r2SCAN run on GaPd₁₄Cr in P4/mmm finished: states at the Fermi level per eV per atom of its element (Cr 3d) = 1.89, states at the Fermi level per eV per atom of its element (Pd 4d) = 1.21, states at the Fermi level per eV per atom of its element (Ga 4s) = 0.093, states at the Fermi level per eV per atom of its element (Ga 4p) = 0.18
r2SCAN run on Ba2CaMg16 in R3m finished: states at the Fermi level per eV per atom of its element (Ba 5d) = 1.24, states at the Fermi level per eV per atom of its element (Ca 3d) = 0.61
r2SCAN run on HfAuN in Pmmn finished: states at the Fermi level per eV per atom of its element (Au 5d) = 0.035, states at the Fermi level per eV per atom of its element (Hf 5d) = 0.14, states at the Fermi level per eV per atom of its element (N 2p) = 0.037
r2SCAN run on Ni₂Zr₃Sc₂ in C2/m finished: states at the Fermi level per eV per atom of its element (Sc 3d) = 1.02, states at the Fermi level per eV per atom of its element (Zr 4d) = 0.99, states at the Fermi level per eV per atom of its element (Ni 3d) = 0.38
r2SCAN run on InZnMg₆ in P-6m2 finished: states at the Fermi level per eV per atom of its element (Zn 3d) = 0.005, states at the Fermi level per eV per atom of its element (In 5s) = 0.096, states at the Fermi level per eV per atom of its element (In 5p) = 0.44
r2SCAN run on Ag₄MgBa₅ in P4/mmm finished: states at the Fermi level per eV per atom of its element (Ba 5d) = 1.23, states at the Fermi level per eV per atom of its element (Ag 4d) = 0.035
r2SCAN run on CaMgZn in P-62m finished: states at the Fermi level per eV per atom of its element (Ca 3d) = 0.91, states at the Fermi level per eV per atom of its element (Zn 3d) = 0.005
r²SCAN+rVV10 run on Cu₂GeTe₂Se in Imm2 finished: states at the Fermi level per eV per atom of its element (Cu 3d) = 0.15, states at the Fermi level per eV per atom of its element (Ge 4s) = 0.048, states at the Fermi level per eV per atom of its element (Ge 4p) = 0.095, states at the Fermi level per eV per atom of its element (Te 5s) = 0.005, states at the Fermi level per eV per atom of its element (Te 5p) = 0.26, states at the Fermi level per eV per atom of its element (Se 4p) = 0.15
r²SCAN+U run on BiMgFe2O6 in R3 finished: states at the Fermi level per eV per atom of its element (Bi 6s) = 0.14, states at the Fermi level per eV per atom of its element (Bi 6p) = 0.012, states at the Fermi level per eV per atom of its element (Fe 3d) = 0.019, states at the Fermi level per eV per atom of its element (O 2p) = 0.077
r2SCAN run on Ag₂SrGe₂ in I4/mmm finished: states at the Fermi level per eV per atom of its element (Sr 4d) = 0.25, states at the Fermi level per eV per atom of its element (Ag 4d) = 0.073, states at the Fermi level per eV per atom of its element (Ge 4s) = 0.036, states at the Fermi level per eV per atom of its element (Ge 4p) = 0.42
r2SCAN run on BaPdZnSn2 in P4/nmm finished: states at the Fermi level per eV per atom of its element (Ba 5d) = 0.38, states at the Fermi level per eV per atom of its element (Pd 4d) = 0.26, states at the Fermi level per eV per atom of its element (Zn 3d) = 0.009, states at the Fermi level per eV per atom of its element (Sn 5s) = 0.061, states at the Fermi level per eV per atom of its element (Sn 5p) = 0.51
r²SCAN+rVV10 run on BaAu2SnSb in I-4m2 finished: states at the Fermi level per eV per atom of its element (Ba 5d) = 0.38, states at the Fermi level per eV per atom of its element (Au 5d) = 0.092, states at the Fermi level per eV per atom of its element (Sn 5s) = 0.038, states at the Fermi level per eV per atom of its element (Sn 5p) = 0.50, states at the Fermi level per eV per atom of its element (Sb 5s) = 0.037, states at the Fermi level per eV per atom of its element (Sb 5p) = 0.29
r2SCAN run on PtRhY₂ in Fm-3m finished: states at the Fermi level per eV per atom of its element (Y 4d) = 0.37, states at the Fermi level per eV per atom of its element (Rh 4d) = 0.35, states at the Fermi level per eV per atom of its element (Pt 5d) = 0.21
r2SCAN run on Pt₂Pd₄Sr in I4/mmm finished: states at the Fermi level per eV per atom of its element (Sr 4d) = 0.13, states at the Fermi level per eV per atom of its element (Pd 4d) = 0.97, states at the Fermi level per eV per atom of its element (Pt 5d) = 1.38
r2SCAN run on Au₃Ti₂Zr₃ in P6₃/mcm finished: states at the Fermi level per eV per atom of its element (Zr 4d) = 0.85, states at the Fermi level per eV per atom of its element (Ti 3d) = 1.08, states at the Fermi level per eV per atom of its element (Au 5d) = 0.12
r2SCAN run on SnIr₂La₄ in Cmcm finished: states at the Fermi level per eV per atom of its element (La 5d) = 0.80, states at the Fermi level per eV per atom of its element (La 4f) = 0.071, states at the Fermi level per eV per atom of its element (Ir 5d) = 0.11, states at the Fermi level per eV per atom of its element (Sn 5s) = 0.018, states at the Fermi level per eV per atom of its element (Sn 5p) = 0.49